First-principles data

Crystal & Case & Functional & Remark & Result \\
\hline
bare Ru(0001) & reaction Ru(acac)3 → C15H20O6Ru* + H* (by C-H scission; Ru(acac)3 = tris(acetylacetonato)ruthenium) at a full inhibitor layer of bis(dimethylamino)dimethylsilane (bound by SiMe2(NMe2)2 → SiC6H17N2* + ½ H2; 1.9 per nm²), less one molecule per cell,, 1.57 nm² cell, gas at 10 Pa & transition-state theory on rev-vdW-DF2//r2SCAN+rVV10 & not checked against measurements; from a constrained structure, not a true saddle; the top may be a constrained point on the way into the layer; with estimated vibrations & Arrhenius activation energy of the reaction from the adsorbed state (250 °C) 1.02 eV; log10 of the rate constant of the reaction from the adsorbed state in s⁻¹ (250 °C) 2.3; log10 of the reverse rate constant in s⁻¹ (250 °C) -3.3; log10 of the reaction probability per collision (250 °C) -7.0 \\
amorphous SiO$_{2}$ with 4.1 OH per 100 Å² of surface & (1,3-cyclohexadiene)(methylcyclopentadienyl)iridium adsorbed on a full inhibitor layer of (dimethylamino)trimethylsilane (bound by SiMe3(NMe2) + H* → SiC3H9* + C2H7N; 2.8 per nm²), 1.45 nm² surface unit cell & transition-state theory on optB88-vdW//r2SCAN+rVV10 & not checked against measurements; one patch of a glass that a learned potential made; the slab has a lower form; with estimated vibrations & log10 of the rate constant of molecular desorption in s⁻¹ (150 °C) 9.6; log10 of the rate constant of molecular desorption in s⁻¹ (250 °C) 11.3; log10 of the rate constant of molecular desorption in s⁻¹ (350 °C) 12.4 \\
clean tungsten (110) surface & reaction [C2H6N]* + MoO2Br2 → Br* + [C2H6N]MoO2Br* at a full inhibitor layer of bis(dimethylamino)dimethylsilane (bound by SiMe2(NMe2)2 → SiC4H12N* + C2H6N*; 1.3 per nm²), 1.48 nm² supercell, gas pressure 10 Pa & transition-state theory on optB88-vdW//r2SCAN+rVV10 & not checked against measurements; with estimated vibrations & log10 of the reverse rate constant in s⁻¹ (400 °C) 6.9; log10 of the reaction probability per collision (400 °C) 0.0 \\
bare Cu(111) & bis(cyclopentadienyl)dimethylhafnium adsorbed on a full inhibitor layer of pyridine (bound by pyridine → C5H4N* + ½ H2; 4.7 per nm²), 1.48 nm² cell & r2SCAN+rVV10 & not checked against measurements & molecular adsorption energy (negative if bound) -0.62 eV \\
bare TiN(100) & reaction AlH3(NMe3) → AlH3* + NMe3* (AlH3(NMe3) = trihydrido(trimethylamine)aluminium) at a full inhibitor layer of butanethiol (bound by BuSH → C4H9S* + ½ H2; 5.6 per nm²), 1.78 nm² cell, gas at 10 Pa & transition-state theory on optB88-vdW//r2SCAN+rVV10 & not checked against measurements; from a constrained structure, not a true saddle; the inhibitors move aside, over an unknown barrier; the reference layer relaxed to a lower form; with estimated vibrations & log10 of the rate constant of the reaction from the adsorbed state in s⁻¹ (250 °C) -33.3 \\
amorphous HfO$_{2}$ with 6.7 OH per 100 Å² of surface & reaction [CH3S]* + HfCl4 → Cl* + [CH3S]HfCl3 at a full inhibitor layer of methanethiol (bound by MeSH + OH* → CH3S* + H2O; 3.3 per nm²), less one molecule per cell,, 1.19 nm² supercell, gas pressure 10 Pa & transition-state theory on r2SCAN+rVV10 & not checked against measurements; from a constrained structure, not a true saddle; in the adsorbed product the ligand only bridges to the surface; one patch of a glass that a learned potential made; the true top may be higher; with estimated vibrations & log10 of the reverse rate constant in s⁻¹ (250 °C) 6.7 \\